Mo₅W in P2/m
functional: EAM (force field)
V/N: 15.7 Å³ per atom

As₂C₆Mn₂₁ in Fm-3m
functional: PBE
V/N: 9.8 Å³ per atom

AlAs₂Tl in P4/mmm, at p = 3 GPa
functional: PBEsol
V/N: 20.2 Å³ per atom

FeLa₂O₆Ti in R-3, biaxially strained by +2% in the (0001) plane
functional: SevenNet-l3i5 (machine-learned potential)
V/N: 13.0 Å³ per atom

C₇Si₅ in Cm
functional: PBE
V/N: 9.8 Å³ per atom

ZrCuPb2 in P4/nmm, +2.4% biaxial strain in the (001) plane
functional: PBEsol
V/N: 21.6 Å³ per atom

Ga₂MgS₂Se₂ in C2
functional: PBEsol
V/N: 23.3 Å³ per atom

Sr2ZrRuO6 in P4/mmm, -0.5% uniaxial strain along [001]
functional: PBEsol
V/N: 12.9 Å³ per atom